Q: What does DFT (r2SCAN) give for Al3 H3 O10 Si2 [P-1]?
A: The atomic volume is 8.6 Å³/atom.

Q: What does r2SCAN+U+rVV10 give for Cl6 Li1 Mn2 Tl1 [C2/c]?
A: The atomic volume is 27.3 Å³/atom.